Computed values

TiO2-II (space group Pbcn, #60); GFN1-xTB (tight binding) (remark: doubtful); me* 4.26 mₑ; vs experimental value: TiO2 (anatase, I41/amd): electron mass 1 m_e (single crystal)